Computed values

Within r²SCAN+rVV10, Ba1 Pb2 S3 in Immm is found to have a highest hole effective mass in any crystal direction of 0.61 m_0, an energy separation between the highest and second-highest valence bands at the VBM k-point of 0.62 eV, a minimum interband spacing to the next-higher band over near-edge electron states of 0.09 eV, a minimum energy spacing between the highest and second-highest valence bands near the band edge of 0.52 eV, an abs(E_c↑ − E_c↓) of 0.00 eV and a magnitude of the exchange splitting of the valence band edge of 0.00 eV.

Within HSE, Be1 K1 O4 V1 in I-4 is found to have a calculated direct gap E_g^dir of 5.14 eV.